With r2SCAN+rVV10, we obtain for one Sn atom on free-standing monolayer h-BN with a four-atom hole (one N and its three neighbours) (remark: this method missed its lab check) an Eb at the lowest-energy site, relative to the free atom (positive = bound) of 7.29 eV, an energy change on moving one Sn atom from the bulk to its most stable site of -3.90 eV and a most favorable site energy, adatom on the perfect sheet as reference of -6.73 eV.
Calculations on one W atom on a freestanding ML h-BN membrane with a single B-site vacancy (V_B) with HSE06+rVV10 on r2SCAN+rVV10 geometries (remark: the same calculation in r2SCAN+rVV10 missed its lab check) yield an Eb at the lowest-energy site, relative to the free atom (positive = bound) of 10.74 eV, a saddle-point energy for permeation relative to the free atom of -9.26 eV, a most favorable site energy, adatom on the perfect sheet as reference of -10.42 eV and a saddle-point energy for permeation through the sheet, relative to an adatom on the pristine sheet of -8.94 eV.